Calculated properties

DFT-HSE06 predicts that PtNi3Si2 (space group P4mm) has an average DOS within approximately ±0.4 eV of the Fermi level of 0.147 states/eV per atom.
DFT-PBEsol gives the (010) facet of triclinic PdGaF₆ (space group P1̄, No. 2) (3.7 Å thick) a work function of 9.3 eV.
DFT-HSE06 predicts that the (110) facet of monoclinic Ir₂NiGe₄ (space group C2/m, No. 12) (10.1 Å thick) has an average DOS within approximately ±0.2 eV of the Fermi level of 0.311 states/eV per atom.
DFT-PBEsol predicts that YScAl2 (space group P4/mmm) has a bulk modulus of 74 GPa.
vdW-DF-cx predicts that orthorhombic Sc₄BiS₃ (space group Pmmm, No. 47) has an average DOS within approximately ±0.4 eV of the Fermi level of 0.536 states/eV per atom.
DFT-r2SCAN gives the (112̄0) facet of hexagonal CaCdPH (space group P6₃mc, No. 186) (8.4 Å thick) an electron affinity (EA) of 2.6 eV.
DFT-r2SCAN gives a (001)-oriented slab of Y₅GeTe₄ (thickness ≈ 9 Å, La substituted for the outermost Y) an average DOS within approximately ±0.2 eV of the Fermi level of 0.440 states/eV per atom.
PET-OMat-S (machine-learned potential) predicts that tetragonal ScAgTe₂ (space group P4̄2₁m, No. 113) has a volume per atom of 27 Å^3/atom.
DFT-HSE06 gives D019 MoIr₃ an average DOS within approximately ±0.4 eV of the Fermi level of 0.477 states/eV per atom.
DFT (LDA) gives the (112̄0) facet of hexagonal Zr₄AlC₂Sb (space group P6̄m2, No. 187) (8.3 Å thick) a work function of 3.7 eV.
HSE12s predicts that the (11-20) surface of CdGaSbTe (space group R3m) (6.6 Å film) has an E_vac − E_VBM of 5.4 eV.
DFT-r2SCAN predicts that Sb on the S site (SbS) (site 1 of 3) in orthorhombic Ba₂HgS₃ (space group Pnma, No. 62) (substitution level 1/24) has a net spin magnetisation per cell of 1 μB and a largest atomic spin magnetic moment of 0.365 μB.